ordered In0.25Ga0.75N [Cm, no. 8], p-type transport by HSE06+SOC → S (600 K, doping 1e+18 cm⁻³) 666 μV/K, S (600 K, doping 1e+19 cm⁻³) 469 μV/K, S (600 K, doping 1e+20 cm⁻³) 283 μV/K, S (600 K, doping 1e+21 cm⁻³) 141 μV/K
TaNbO2N2 [C2/m, no. 12] by r²SCAN → static dielectric constant ε0 39.1
Au2RuF8 [P-1] by r²SCAN+rVV10 (remark: has imaginary modes; may be too low, without LO-TO splitting) → frequency of the highest phonon mode 678 cm-1
Hf3SnO8 [P2, no. 3], p-type transport by r²SCAN+SOC → highest power factor normalised by the relaxation time at 300 K 17 ×10¹⁰ W/(m K² s), highest power factor normalised by the relaxation time at 600 K 29 ×10¹⁰ W/(m K² s), highest power factor normalised by the relaxation time at 900 K 33 ×10¹⁰ W/(m K² s)
AgAsSe2 [R-3m, no. 166], n-type carriers by r²SCAN+SOC (remark: The undoped crystal's own electrons and holes change the coefficient by 10 μV/K or more up to 10¹⁹ per cm³ at 300 K, up to 10²⁰ at 600 K and up to 10²⁰ at 900 K, and the second set's often at heavier doping and lower temperature too. Those values hang on the gap, and on giving electrons and holes the same relaxation time. r2SCAN usually makes a gap too narrow. HSE06 gives these bands a gap of 0.36 eV) → highest power factor normalised by the relaxation time at 300 K 28 ×10¹⁰ W/(m K² s), highest power factor normalised by the relaxation time at 600 K 83 ×10¹⁰ W/(m K² s), highest power factor normalised by the relaxation time at 900 K 150 ×10¹⁰ W/(m K² s)
Hf2Pt2InBi [I-42d, no. 122], 300 K by r²SCAN → median free path of the heat carriers 70 nm, median phonon group velocity (heat-carrying modes) 2.0 km s⁻¹, median lifetime of the phonons responsible for heat conduction 28 ps
cubic Si3N4, p-type transport by r²SCAN+SOC → highest power factor normalised by the relaxation time at 300 K 60 ×10¹⁰ W/(m K² s), highest power factor normalised by the relaxation time at 600 K 120 ×10¹⁰ W/(m K² s), highest power factor normalised by the relaxation time at 900 K 150 ×10¹⁰ W/(m K² s)
CdBeS2 [I-42d, no. 122], n-type carriers by HSE06+SOC → maximum PF/τ at 600 K with a Seebeck coefficient of at least 100 μV/K in magnitude 5.8 ×10¹⁰ W/(m K² s), maximum PF/τ at 900 K with a Seebeck coefficient of at least 100 μV/K in magnitude 11 ×10¹⁰ W/(m K² s)
Pr(HCO2)3 [R3m, no. 160] by r²SCAN → n (E ⊥ c) 1.712, refractive index for light polarized along the c axis 1.696
Nb3Ni3C [Fd-3m, no. 227] by r²SCAN → pressure derivative of the highest mode frequency 2.9 cm-1/GPa, Grüneisen constant of the highest-frequency vibration 0.94, bulk modulus (K) 219 GPa
SrZn3(CO3)4 [R32] by r²SCAN (remark: has imaginary modes; without LO-TO splitting) → highest optical phonon frequency at Γ 1505 cm-1
MgBe2S3 [Cc], electrons by HSE06+SOC → maximum PF/τ at 300 K with a Seebeck coefficient of at least 100 μV/K in magnitude 2.7 ×10¹⁰ W/(m K² s), maximum PF/τ at 600 K with a Seebeck coefficient of at least 100 μV/K in magnitude 17 ×10¹⁰ W/(m K² s)